First-principles data

crystal  case  method  remark  result
amorphous InGaZnO4 with no adsorbates  band of the symmetric C-H stretch of CH3 bonded to Al (one mode per cell) at the reacting site after the step AlMe2* → AlMe* + Me* (earlier: AlMe3 monomer dissociates at its bond to Me), 1.2 nm² cell  rev-vdW-DF2  such values missed their lab check in r2SCAN+rVV10; one small patch, and a learned potential made the glass; the product may have lower forms  harmonic frequency 2928 1/cm
In-Zn-O in the amorphous phase (In:Zn at. ratio 1:5)  O atom (bonded to 1 In and 3 Zn; to 4 Zn without the defect; 3.75 Å from the defect) at interstitial H (charge +1; as a hydroxyl; nearest metals In at 2.5 Å, Zn at 2.5 Å, Zn at 2.6 Å, Zn at 2.8 Å and Zn at 2.8 Å)  LAK on r²SCAN geometries  such values missed their lab check; a learned potential made the glass; includes a lasting rearrangement of the glass  ¹⁷O quadrupolar coupling constant C_Q -1.77 MHz